| crystal | space group | case | theory | wavenumber of the lowest-lying optical phonon at the Brillouin zone centre (negative if imaginary) [cm-1] |
|---|---|---|---|---|
| ZrAl2Ge | I4/mmm, tetragonal | - | PET-OMAD-S (machine-learned potential) | 101.9 |
| B1 titanium carbide | - | uniaxially strained by -1% along [111] | LDA | 550.1 |